Simulation summary

formula	space group	theory	result
Co7AuIn4	P-6m2, no. 187	DFT (PBEsol)	V/N 14.5 Å3/atom
Ca2AuP	R3m	r2SCAN meta-GGA	formation enthalpy -1.01 eV/atom
Ca3LaSe4	Cmmm, no. 65	DFT (PBEsol)	formation enthalpy -2.01 eV/atom
Co3PdNi2	P2/m	PET-OMat-S (machine-learned potential)	incompressibility 180 GPa